Computed values

Crystal, Space group, Case, Theory, Surface energy γ [J m⁻²]
(11-20)-oriented Ca2SbBr surface, P-6m2, 10.6 Å thick film, AM05, 0.11